AsB8N6P (Pmm2), 4.5 GPa by GFN1-xTB (tight binding) => cell volume per atom 9 Å³/atom